First-principles data

rev-vdW-DF2 predicts that a palladium film strained to the in-plane lattice constant of bare cubic TaN(100) (remark: the same calculation in r2SCAN+rVV10 missed its lab check on wetting; depends on the slab's thickness, as the crystal is unstable; includes a change of the substrate itself; a form with a torn or sheared substrate is lower; a soft, vacancy-free slab, unlike the real crystal; the slab's layers can slide, which moves energies by 0.2 eV) has an energy per atom to add ML 2, referenced to strain-free bulk metal of -0.02 eV. RPBE gives pseudomorphic Co/Pt(110) (remark: the same calculation in r2SCAN+rVV10 missed its lab check on wetting; a layer relaxed to another structure in this method) an energy per atom to add ML 2, referenced to strain-free bulk metal of 0.68 eV. r²SCAN+rVV10 gives pseudomorphic Ir/V(110) (remark: this method missed its lab check on wetting; the slab's magnetism may be an artefact) an energy per atom to add ML 2, referenced to strain-free bulk metal of 0.68 eV, an energy per atom to add ML 3, referenced to strain-free bulk metal of 0.45 eV and an energy per atom to bury the first monolayer beneath the top substrate layer of 0.35 eV. r²SCAN+rVV10 gives pseudomorphic Cu/V(110) (remark: this method missed its lab check on wetting; the slab's magnetism may be an artefact) an energy per atom to add ML 2, referenced to strain-free bulk metal of -0.01 eV, an energy per atom to add ML 3, referenced to strain-free bulk metal of 0.12 eV and an energy per atom to bury the first monolayer beneath the top substrate layer of 0.73 eV. rev-vdW-DF2 gives a pseudomorphic V film on the bare MgO(100) surface (remark: the same calculation in r2SCAN+rVV10 missed its lab check on wetting; a layer relaxed to another structure in this method) an energy per atom to add ML 2, referenced to strain-free bulk metal of -0.42 eV and an energy per atom to add ML 3, referenced to strain-free bulk metal of -0.20 eV. rev-vdW-DF2 predicts that a rhodium film strained to the in-plane lattice constant of bare cubic TaN(100) (remark: the same calculation in r2SCAN+rVV10 missed its lab check on wetting; depends on the slab's thickness, as the crystal is unstable; includes a change of the substrate itself; a form with a torn or sheared substrate is lower; a soft, vacancy-free slab, unlike the real crystal; the slab's layers can slide, which moves energies by 0.2 eV) has an energy per atom to add ML 2, referenced to strain-free bulk metal of 0.76 eV. PBEsol gives a ruthenium film strained to the in-plane lattice constant of bare cubic TaN(100) (remark: the same calculation in r2SCAN+rVV10 missed its lab check on wetting; depends on the slab's thickness, as the crystal is unstable; a layer relaxed to another structure in this method; includes a change of the substrate itself; a form with a torn or sheared substrate is lower; a soft, vacancy-free slab, unlike the real crystal; the slab's layers can slide, which moves energies by 0.2 eV) an energy per atom to add ML 2, referenced to strain-free bulk metal of 0.77 eV. RPBE gives pseudomorphic Nb/Re(0001) (remark: the same calculation in r2SCAN+rVV10 missed its lab check on wetting; a layer relaxed to another structure in this method) an energy per atom to add ML 2, referenced to strain-free bulk metal of 0.27 eV and an energy per atom to add ML 3, referenced to strain-free bulk metal of 0.26 eV.